DFT results

When BaSrAl₄S₄Se₄ [C222, No. 21] (pressure: 4 GPa) is calculated with hybrid DFT (HSE06), the computed direct band gap is 4.301 eV.

We ran r²SCAN-L on Pd2B [Pnnm] and found that its E_f is -0.23 eV/atom.